Q: What does N12 give for SrVAlS4 (P4/nbm)?
A: The max. atomic spin moment ms is 1.763 Bohr magnetons.

Q: What does GGA-PBEsol give for K2TeI2Br2 (P42/mnm, No. 136)?
A: The total-energy difference E − E(ordered Fmmm) is 12.13 meV atom⁻¹.

Q: What does r²SCAN give for Hf2Ti4PtSb (Pm, No. 6)?
A: The average nearest-neighbor distance at the 12-coordinate Pt site is 2.908 Å.

Q: What does B3LYP give for SiGe (P-4m2, No. 115) (+1.5% biaxial strain in the (100) plane, other dimensions held)?
A: The energy at which optical absorption first reaches 10 per micrometre is 3.057 eV, the reflectance R at λ = 589 nm is 32.84 %, the index of refraction n for 589 nm light is 3.684, the optical constant k at λ = 589 nm is 0.027, the index of refraction n for 193 nm light is 1.812 and the optical constant k at λ = 193 nm is 3.329.

Q: What does PET-OMAD-S (machine-learned potential) give for Cd6SSe3Te2 (P3m1, No. 156)?
A: The Hill shear modulus is 25.26 GPa, the Hill-averaged Young's modulus is 66.81 GPa, the single-crystal elastic constant C11 is 92.63 GPa, the single-crystal elastic constant C12 is 42.68 GPa, the single-crystal elastic constant C13 is 50.94 GPa and the single-crystal elastic constant C33 is 90.48 GPa.

Task: estimate the GGA-PBEsol result for Zr3SiN (Cmcm, No. 63).
Answer: Debye temperature from elastic constants 520.5 K

Task: estimate the MACE-MPA-0 (machine-learned potential) result for BaAuBiS3 (P21/m, No. 11).
Answer: volume 26.3 Å3/atom

Task: estimate the v2-sregTM result for Co2Ni9As (P4/mmm, No. 123) (-2.4% biaxial strain in the (001) plane).
Answer: total magnetic moment per atom 0.70 μ_B/atom

Q: What does DFT-LDA give for Ga2STe2 (Imm2, No. 44)?
A: The theoretical Eg^dir is 1.339 eV.

Q: What does GGA-PBEsol give for Ga (R-3m, No. 166)?
A: The density of states within about 0.4 eV of the Fermi energy is 0.279 states/eV per atom.

Q: What does r²SCAN give for ZnGaAlS4 (I-4, No. 82) (at 0.5 GPa)?
A: The volume is 20.7 Å3/atom.

Task: estimate the MACE-MPA-0 (machine-learned potential) result for HfTa2Mn3 (P4/mmm).
Answer: volume 14.7 Å3/atom